Calculated properties

- monoclinic PtCuSb4 (P21/c): r²SCAN Fermi-level density of states 0.44 per eV per atom
- SrPd2As2 (P4/nmm): r²SCAN elastic stiffness constant C11 134 GPa, elastic stiffness constant C12 64.5 GPa, elastic stiffness constant C13 81.9 GPa, elastic stiffness constant C33 146 GPa, elastic stiffness constant C44 34.0 GPa, elastic stiffness constant C66 23.4 GPa
- C14H15BrClN3O3 (P-1): r²SCAN+rVV10 CBM effective mass 3.20 m0
- LaRu4Sb12 (Im-3): r²SCAN plasma energy ħω_p 1.86 eV, vF,rms 2.45 ×10⁵ m/s, ρ·λ 38.1 ×10⁻¹⁶ Ω m²
- rhombohedral CaRh3Ge7 (R-3c): r²SCAN Fermi-level density of states 0.25 per eV per atom
- orthorhombic CsTbZnSe3 (Cmcm): r²SCAN+rVV10 electron occupation of the 5p subshell per cesium atom 6.0, Cs 5p-band center vs. VBM (occupied states) -7.92 eV, electron occupation of the 5d subshell per terbium atom 1.9, electron occupation of the 3d subshell per zinc atom 10, Zn 3d-band center vs. VBM (occupied states) -6.42 eV, electron occupation of the 4p subshell per selenium atom 4.9
- tetragonal La2Ni4PdP3 (P-4m2): r²SCAN density ρ 7.50 g/cm3
- monoclinic C5H3ClN2O2 (P21/c): r²SCAN+rVV10 shifted to the HSE06 gap n at 589 nm along the indicatrix axis 28° from the crystallographic c axis 1.61, RI at 589 nm (along b) 1.99, principal refractive index at 589 nm (56° from a) 2.06